DFT results

Crystal  Symmetry  Functional  Result
LiMg  Fd-3m  DFT-r2SCAN  width of the photon-energy interval showing hyperbolic behaviour 0.00 eV; C*_ab 3; lightness L* 91; a* (CIE 1976 L*a*b*) -3; CIELAB b* -2; smallest principal value of ħω_p 5.76 eV
Ca2S3Th  P-3m1  DFT-r2SCAN  width of the photon-energy interval showing hyperbolic behaviour 0.79 eV; C*_ab 14; lightness L* 49; a* (CIE 1976 L*a*b*) 14; CIELAB b* -2; smallest principal value of ħω_p 0.73 eV
BiTe2  P-3m1  DFT-r2SCAN  width of the photon-energy interval showing hyperbolic behaviour 0.00 eV; C*_ab 1; lightness L* 90; a* (CIE 1976 L*a*b*) -1; CIELAB b* 0.00; smallest principal value of ħω_p 6.76 eV
LiZrPt2  P4/mmm  DFT-r2SCAN  width of the photon-energy interval showing hyperbolic behaviour 0.00 eV; C*_ab 1; lightness L* 78; a* (CIE 1976 L*a*b*) 0.00; CIELAB b* 1; smallest principal value of ħω_p 3.50 eV
S8Ta3Ti  P-3m1  DFT-r2SCAN  width of the photon-energy interval showing hyperbolic behaviour 0.47 eV; C*_ab 22; lightness L* 69; a* (CIE 1976 L*a*b*) -4; CIELAB b* 21; smallest principal value of ħω_p 1.05 eV
Lu2Pd3Sr  P4/mmm  DFT-r2SCAN  width of the photon-energy interval showing hyperbolic behaviour 0.00 eV; C*_ab 22; lightness L* 81; a* (CIE 1976 L*a*b*) 0.00; CIELAB b* 22; smallest principal value of ħω_p 4.67 eV
In6PbTe2  I4mm  DFT-r2SCAN  width of the photon-energy interval showing hyperbolic behaviour 0.00 eV; C*_ab 3; lightness L* 83; a* (CIE 1976 L*a*b*) 1; CIELAB b* -2; smallest principal value of ħω_p 2.06 eV
K3Au2Hg  Cmcm  r2SCAN+rVV10  width of the photon-energy interval showing hyperbolic behaviour 0.65 eV; C*_ab 12; lightness L* 57; a* (CIE 1976 L*a*b*) 5; CIELAB b* -11; smallest principal value of ħω_p 2.20 eV
NbSb2S2  P-6m2  DFT-r2SCAN  width of the photon-energy interval showing hyperbolic behaviour 0.14 eV; C*_ab 1; lightness L* 78; a* (CIE 1976 L*a*b*) 1; CIELAB b* 0.00; smallest principal value of ħω_p 3.67 eV
GeMgPt  Pnma  DFT-r2SCAN  width of the photon-energy interval showing hyperbolic behaviour 0.00 eV; C*_ab 5; lightness L* 77; a* (CIE 1976 L*a*b*) 5; CIELAB b* 1; smallest principal value of ħω_p 4.55 eV
HgLi2Na6  P4mm  DFT-r2SCAN  width of the photon-energy interval showing hyperbolic behaviour 0.00 eV; C*_ab 1; lightness L* 95; a* (CIE 1976 L*a*b*) 0.00; CIELAB b* 1; smallest principal value of ħω_p 5.27 eV
Co6MgP4  P-6m2  DFT-r2SCAN  width of the photon-energy interval showing hyperbolic behaviour 0.00 eV; C*_ab 6; lightness L* 76; a* (CIE 1976 L*a*b*) 1; CIELAB b* 6; flat-surface absorptance averaged over the solar spectrum 49 %
CaPtAs  P-6m2  DFT-r2SCAN  width of the photon-energy interval showing hyperbolic behaviour 0.22 eV; C*_ab 11; lightness L* 72; a* (CIE 1976 L*a*b*) 4; CIELAB b* 10; smallest principal value of ħω_p 3.17 eV
NbPS  Immm  r2SCAN+rVV10  width of the photon-energy interval showing hyperbolic behaviour 0.16 eV; C*_ab 2; lightness L* 72; a* (CIE 1976 L*a*b*) -1; CIELAB b* -2; smallest principal value of ħω_p 1.74 eV
LiMgHg  P63/mmc  DFT-r2SCAN  width of the photon-energy interval showing hyperbolic behaviour 0.00 eV; C*_ab 4; lightness L* 93; a* (CIE 1976 L*a*b*) -1; CIELAB b* 3; smallest principal value of ħω_p 6.87 eV
In5LiMg  P4/mmm  DFT-r2SCAN  width of the photon-energy interval showing hyperbolic behaviour 0.00 eV; C*_ab 2; lightness L* 92; a* (CIE 1976 L*a*b*) 1; CIELAB b* -1; smallest principal value of ħω_p 7.43 eV